r2SCAN+rVV10 gives EtOH adsorbed on Ge(100)-(2×1), with one H on each dimer atom (molecularly adsorbed at 0.78 per nm²) a minimum non-bonding separation of adsorbate O from surface Ge of 3.27 angstrom.

r2SCAN+rVV10 gives SiMe3(OMe) adsorbed on Si0.5Ge0.5(100)-(2×1), with one H on each dimer atom (coverage 0.82 per nm², intact) (remark: one random arrangement of the alloy) a minimum non-bonding separation of adsorbate O from surface Ge of 3.45 angstrom.